DFT results

Q: What does harmonic transition-state theory on r2SCAN+rVV10//rev-vdW-DF2 give for bond scission in Mo(HCl)NCl2* to give MoNCl2* and HCl* on a β-Mo2N(001) slab terminated by Mo and N atoms (remark: the same calculation in rev-vdW-DF2 missed its lab check on barriers; a bond is so stretched that an adsorbate may be little more than its pieces)?
A: The log10 of the forward rate constant in s⁻¹ (200 °C) is 11.4, the log10 of the forward rate constant in s⁻¹ (300 °C) is 11.7 and the log10 of the forward rate constant in s⁻¹ (400 °C) is 11.8.

Task: estimate the harmonic transition-state theory on r2SCAN+rVV10//rev-vdW-DF2 result for the dissociation of adsorbed BO into adsorbed B and O on Al/Ir-terminated IrAl(110) (remark: the same calculation in rev-vdW-DF2 missed its lab check on barriers).
Answer: log10 of the forward rate constant in s⁻¹ (200 °C) -6.5, log10 of the forward rate constant in s⁻¹ (300 °C) -3.1, log10 of the forward rate constant in s⁻¹ (400 °C) -0.8 and log10 of the backward rate constant in s⁻¹ (300 °C, per site at unit coverages) 4.7

Task: estimate the harmonic transition-state theory on rev-vdW-DF2 result for BO* dissociation to B* and O* on the Ir(211) surface (remark: this method missed its lab check on barriers; the barrier may be too low, as DFT didn't follow the whole path).
Answer: log10 of the forward rate constant in s⁻¹ (200 °C) -3.6, log10 of the forward rate constant in s⁻¹ (300 °C) -0.8, log10 of the forward rate constant in s⁻¹ (400 °C) 1.2 and log10 of the backward rate constant in s⁻¹ (300 °C, per site at unit coverages) 1.3

Task: estimate the harmonic transition-state theory on optB88-vdW//rev-vdW-DF2 result for the loss of one O atom from adsorbed MoOCl4 to the Mo(110) surface, leaving MoCl4* and O*, at a NH precoverage of 5.3 per nm² (slab area 1.12 × 10⁻¹⁴ cm² per cell) (remark: the same calculation in rev-vdW-DF2 missed its lab check on clean surfaces' barriers; the layer rearranges into a higher form than its reference, and a lower one may exist; a pose with a barely broken bond is lower; an adsorbed state may be short-lived; it may split as it lands; may be too fast, as any rise to the separated fragments isn't counted).
Answer: log10 of the forward rate constant in s⁻¹ (200 °C) 10.8, log10 of the forward rate constant in s⁻¹ (300 °C) 11.1 and log10 of the forward rate constant in s⁻¹ (400 °C) 11.3

Task: estimate the harmonic transition-state theory on r2SCAN+rVV10//rev-vdW-DF2 result for AlClI2(ads) → AlClI(ads) + I(ads) on Al3Sc(111) with mixed Al/Sc termination (remark: the same calculation in rev-vdW-DF2 missed its lab check on barriers).
Answer: log10 of the forward rate constant in s⁻¹ (200 °C) 11.9, log10 of the forward rate constant in s⁻¹ (300 °C) 12.1, log10 of the forward rate constant in s⁻¹ (400 °C) 12.2, log10 of the backward rate constant in s⁻¹ (300 °C, per site at unit coverages) 10.3 and log10 of the reaction probability per collision from the gas (300 °C) 0.0

Task: estimate the harmonic transition-state theory on RPBE//rev-vdW-DF2 result for the reaction SiI3* → SiI2* + I* on Si-terminated IrSi(011) (axes b < a < c) (remark: the saddle has no imaginary mode on a rigid slab).
Answer: log10 of the forward rate constant in s⁻¹ (200 °C) 12.3, log10 of the forward rate constant in s⁻¹ (300 °C) 12.3, log10 of the forward rate constant in s⁻¹ (400 °C) 12.3 and log10 of the backward rate constant in s⁻¹ (300 °C, per site at unit coverages) 5.0

Q: What does harmonic transition-state theory on optB88-vdW//rev-vdW-DF2 give for the reaction CHCHCHCHCHC* → CHCHCCHCHC* + H* on Si-terminated C49-TiSi2(021) (axes a < c < b) (remark: the same calculation in rev-vdW-DF2 missed its lab check on barriers; the barrier may be far too high, as the path may not begin at the reactant's lowest pose)?
A: The log10 of the forward rate constant in s⁻¹ (200 °C) is 7.0, the log10 of the forward rate constant in s⁻¹ (300 °C) is 8.1 and the log10 of the forward rate constant in s⁻¹ (400 °C) is 8.9.

Task: estimate the harmonic transition-state theory on optB88-vdW//rev-vdW-DF2 result for the reaction CCHCH2CCCHCHC* → CCH2CHC* + CCHCHC* on Rh(211) (remark: the same calculation in rev-vdW-DF2 missed its lab check on barriers).
Answer: log10 of the forward rate constant in s⁻¹ (200 °C) -4.6, log10 of the forward rate constant in s⁻¹ (300 °C) -1.5, log10 of the forward rate constant in s⁻¹ (400 °C) 0.7 and log10 of the backward rate constant in s⁻¹ (300 °C, per site at unit coverages) -1.8